Calculations on VTc (space group Pm-3m) with the RPA on formation and cohesion (on r2SCAN's orbitals) yield an ACFDT-RPA formation energy of -0.41 eV per atom. Calculations on Al4Pt7Y (space group #139) with the RPA on formation and cohesion (on r2SCAN's orbitals) yield an ACFDT-RPA formation energy of -1.06 eV per atom and a RPA cohesive energy of 5.75 eV per atom.